DFT-PBEsol predicts that Mn3Zr5 in P4/mmm has a reflectance R at λ = 589 nm of 60.05 %, a n(589 nm) of 4.052, an optical extinction coefficient at a wavelength of 589 nm of 3.880, a n(193 nm) of 0.812 and an optical extinction coefficient at a wavelength of 193 nm of 2.654.
DFT-HSE06 gives In2YRbBr6 in R3 (ε_biax = -1.6% in the (10-10) plane) a calculated direct band gap of 4.261 eV.
MS-B86bl gives AlCo2Ta2 in P4/mbm (ε_biax = +3% in the (001) plane) (remark: doubtful: the k-mesh, or the interpolation on it, may be too coarse) a DOS near EF (about ±0.2 eV) of 0.721 states/eV per atom.
DFT-r2SCAN gives HfSe in P63/mmc a bulk modulus K of 136 GPa.
DFT-HSE06 predicts that ordered Mg0.5Zn0.5Se in Pmc21 has an atomic volume of 25 Å3/atom.
r2SCAN+rVV10 gives VMo2O8 in P-3m1 a heat of formation of -2.2 eV per atom.
DFT-PBEsol predicts that Al2In in P-3m1 (ε_biax = -3% in the (0001) plane) has a DOS near EF (about ±0.2 eV) of 0.403 states/eV per atom, a ⟨vF⟩ of 13.07 10⁵ m/s, a strain energy of 16.84 meV/atom and a mean in-plane normal stress in the tension-positive convention of -4.011 GPa.
RPA@r2SCAN gives rutile (TiO2) a heat of formation of -3.2 eV per atom. As measured, it has a formation enthalpy of -3.151 eV/atom (rutile, 298 K).